1. (10-10)-oriented CaAg2Ga surface (R-3m, rhombohedral), 6.5 Å thick layer: r2SCAN+D3(BJ) surface energy 1.05 J/m²
2. AuSnSb (P3m1, trigonal), neutral antisite Sn on the Au sublattice, 27-site supercell: HSE06 density of states within about 0.4 eV of the Fermi level 0.448 states/eV per atom
3. InGa5P5As (Cm, monoclinic), neutral antisite P on the Ga sublattice (site 2 of 5), 36-site supercell: HSE06 computed widest gap near the Fermi level 0.342 eV, computed gap between filled and empty levels 0.104 eV
4. Zr6Al2P (P31m, trigonal): MS1 density of states within about 0.4 eV of the Fermi level 0.955 states/eV per atom
5. In3Ga4AlAs8 (Cm), neutral In vacancy (site 1 of 3), 32-atom cell, from the pure elements: r²SCAN (remark: doubtful) formation energy 3.67 eV
6. FeB-type TiB, Al incorporated on the B sublattice, 1 of 16 replaced: PBEsol density of states within about 0.4 eV of the Fermi level 0.543 states/eV per atom
7. ThRh4B4 (P4_2/nmc, tetragonal), Ba incorporated on the Th sublattice, 1 of 4 replaced: HSEsol density of states within about 0.4 eV of the Fermi level 0.323 states/eV per atom
8. Ti2NbMn3 (P4/mmm, tetragonal), neutral Nb-site vacancy, 24-site supercell: PBEsol density of states within about 0.4 eV of the Fermi level 1.054 states/eV per atom, spin polarisation near the Fermi level -40.82 %, net spin moment of the cell 9.54 μB, largest spin moment on one atom 1.262 μB